At the PET-MAD-S 1.6 (machine-learned potential) level, LaYAgZn [P4mm] shows a bulk modulus of 54 GPa.
According to MACE-MPA-0 (machine-learned potential), Cu2GeTe3 [Cmc21] has a bulk modulus of 43 GPa.
According to GGA-PBEsol, HfPdNiAl [P$\bar{6}$m2] has a bulk modulus of 168 GPa.
According to PET-OMat-S (machine-learned potential), Ta$_3$NbRu$_5$Co [Cm] has a bulk modulus of 245 GPa.
According to rev-vdW-DF2, La2SiBr2 [C2/m] has a bulk modulus of 25 GPa.
According to MACE-MPA-0 (machine-learned potential), Ag$_3$AuIn$_4$Sn$_4$ [P$\bar{4}$3m] has a bulk modulus of 51 GPa.
According to GAM, Rb$_3$K$_2$CuP$_2$ [R$\bar{3}$m] has a bulk modulus of 17 GPa.
At the MACE-MPA-0 (machine-learned potential) level, Ru$_4$Co$_4$NiRh$_3$ [Fmm2] shows a bulk modulus of 252 GPa.
At the SevenNet-l3i5 (machine-learned potential) level, Sr$_6$ZrO$_8$ [Fm$\bar{3}$m] shows a bulk modulus of 88 GPa.
According to rVV10, ordered HfTe$_{0.5}$Se$_{2.5}$ [Pm] has a bulk modulus of 39 GPa.
At the GGA-PBEsol level, Fe2CoNi4 [I4/mmm] shows a bulk modulus of 208 GPa.
According to GGA-PBEsol, KLiNb2O6 [R3] has a bulk modulus of 52 GPa.